Task: estimate the r2SCAN+rVV10 result for the etch step *Al + *OH + HBr(g) → *Al-Br + H2O(g) (HBr turning OH into H2O; once the site has reacted with 1 HBr) on bare a-Al2O3 (at a site with one Al that starts bonded to O at 1.78, O at 1.78, O at 1.86, O at 1.89 and O at 1.90 Å, 1.11 nm² cell) (remark: one patch of a glass that a learned potential made).
Answer: r(Al–Br) (newly formed bond, product) 2.54 Å